Computed values

DFT (r2SCAN) run on Li3Cd2IrO6 (C2/m) finished: formation energy from the elements = -1.45 eV/atom
DFT (r2SCAN) run on NdZn2 (Imma) finished: stiffness matrix element C44 = 21.6 GPa, stiffness matrix element C55 = 38.6 GPa, stiffness matrix element C66 = 19.2 GPa
r2SCAN+rVV10 run on C28H28Br2Cd2N4O10 (P-1, triclinic) finished: stiffness matrix element C24 = 2.8 GPa, stiffness matrix element C25 = -2.6 GPa, stiffness matrix element C26 = 13.9 GPa, stiffness matrix element C34 = 2.2 GPa, stiffness matrix element C35 = -2.8 GPa, stiffness matrix element C36 = 1.8 GPa
r2SCAN+U run on Ba2NiOsO6 (P-3m1, trigonal) finished: mean Bader effective charge QB of Ba = 1.62 e, mean Bader effective charge QB of Ni = 1.36 e, mean Bader effective charge QB of Os = 2.47 e, mean Bader effective charge QB of O = -1.18 e
DFT (r2SCAN) run on CuInCr4Se8 (F-43m, cubic) finished: net magnetic moment μ = 0.86 Bohr magnetons per atom
r2SCAN+rVV10 run on Yb(O2)F2 (C2/m, monoclinic) finished: conduction-band density-of-states effective mass = 11 m_0, effective density of states in the conduction band at 300 K = 8.7e+20 per cm³, energy separation to the next conduction band of the same spin = 0.59 eV, mh* = 5.2 m_0, effective hole mass for density of states calculations = 6.4 m_0, hole effective density of states (Nv) at 300 K = 4.1e+20 per cm³
DFT (r2SCAN) run on PdAgSb4 (P21/c, monoclinic) finished: Drude plasma energy ħΩ_p = 4.07 eV, square root of the mean-square Fermi velocity = 5.55 ×10⁵ m/s, ρλ = 17.6 ×10⁻¹⁶ Ω m², minimum plasma frequency = 4.01 eV, maximum plasma energy ħω_p = 4.12 eV, resistivity–mean free path product along the best axis = 17.2 ×10⁻¹⁶ Ω m²
DFT (r2SCAN) run on Pr12Re5C15 (P-62m) finished: 400–700 nm absorption cross section per volume of a sphere in water in the small-particle limit = 12 μm²/μm³, 700–1350 nm absorption cross section per volume of a sphere in water in the small-particle limit = 3.6 μm²/μm³
DFT (r2SCAN) run on Mn2Rh4GaGe (R-3m, rhombohedral) finished: worst-axis resistivity scaling figure of merit ρ0 × λ = 24.2 ×10⁻¹⁶ Ω m², transport spin polarization = 60 %
r2SCAN shifted to the HSE06 gap run on YTeO4F (C2/m, monoclinic) finished: static refractive index n(0) = 1.73, ion-clamped dielectric constant = 3.01, refractive index at a wavelength of 589 nm = 1.76, Δn (long-wavelength limit) = 0.096, Δn at 589 nm = 0.105, reciprocal dispersive power = 35
DFT (r2SCAN) run on La12GeSi6 (Im-3, cubic) finished: interband imaginary permittivity ε″ at 0.5 eV = 44, interband imaginary permittivity ε″ at 0.75 eV = 42, interband imaginary permittivity ε″ at 1 eV = 34, interband imaginary permittivity ε″ at 1.25 eV = 30, interband imaginary permittivity ε″ at 1.5 eV = 29, interband imaginary permittivity ε″ at 2 eV = 22
DFT (r2SCAN) run on Sc2Pt5Zn (Pbam) finished: interband imaginary permittivity ε″ at 0.5 eV = 15, interband imaginary permittivity ε″ at 0.75 eV = 13, interband imaginary permittivity ε″ at 1 eV = 21, interband imaginary permittivity ε″ at 1.25 eV = 29, interband imaginary permittivity ε″ at 1.5 eV = 33, interband imaginary permittivity ε″ at 2 eV = 43